Computed values

Formula  Symmetry  experiment  Theory  Remark  Net magnetic moment [μB per atom]
Cs4Ge9  I4mm  -  r2SCAN  -  0.0
ThPtBr  P4/nmm, tetragonal  -  r²SCAN+rVV10  -  0.0
BeF2  P41212, tetragonal  -  r²SCAN+rVV10  -  0.0
Cr2AlAsO8  Imm2, orthorhombic  -  r2SCAN  -  0.3
PdSnS  P213  -  PBE  -  0.0
MnAu2  Cmmm  MnAu2 (tetragonal, I4/mmm): saturation moment per atom = 1.16 μB (in a saturating field, field-induced ferromagnetic state, extrapolated to infinite field and 0 K, magnetization)  PBE  -  1.4
BiBO3  R-3c, rhombohedral  -  r²SCAN+rVV10  -  0.0
Mg3CaI8  P-3m1, trigonal  -  r²SCAN+rVV10  -  0.0
SrTlCs2Br5  C2/m, monoclinic  -  r2SCAN  -  0.0
Pd2FeNaO6  P21/m, monoclinic  -  r²SCAN+U  -  0.0
TaUK2O6  Fm-3m, cubic  -  r2SCAN  -  0.0
ZnCu2SiTe4  I-4, tetragonal  -  PBE  -  0.0
SiO2  R-3m, rhombohedral  -  r²SCAN+rVV10  -  0.0
KNbWO6  Pmn21  -  PBEsol  -  0.0
PdNiMn  Imm2, orthorhombic  -  PBE  -  0.0
BiCuS2  Pnma  -  HSE06+D3  -  0.0
GdNi2B2  C2/c  -  r2SCAN  the magnetic order is undecided  1.4
In4Pd5  I4/mmm, tetragonal  -  r2SCAN  -  0.0
Na3TiCl6  Pmma  -  r2SCAN  -  0.1
OsAsSe  P21/c, monoclinic  -  r2SCAN  -  0.0
TaK2Cl6  P21/c, monoclinic  -  r²SCAN+rVV10  -  0.1
Cu2NiMn2  C2/m, monoclinic  -  r2SCAN  -  0.0
CaLaCdPb  F-43m  -  r2SCAN  -  0.0
FeCuBr4  P-42c, tetragonal  -  r²SCAN+U+rVV10  -  0.0
InCu2NaI6  R3, rhombohedral  -  r²SCAN+rVV10  -  0.0
VNbCrO6  P42nm, tetragonal  -  r2SCAN  -  0.4
Rh3DyC  Pm-3m, cubic  -  r2SCAN  4f moments left out  0.0
Ni3Th2Si2  Cmcm, orthorhombic  -  r2SCAN  -  0.0
FeMnCs2Cl6  Amm2, orthorhombic  -  r²SCAN+rVV10  -  0.0
SnCa3  Pm-3m, cubic  -  r2SCAN  -  0.0
CdNi2Mg5Sm2  C2/m, monoclinic  -  r2SCAN  4f moments left out  0.0
MgCu2O4  Imma, orthorhombic  -  r2SCAN  -  0.5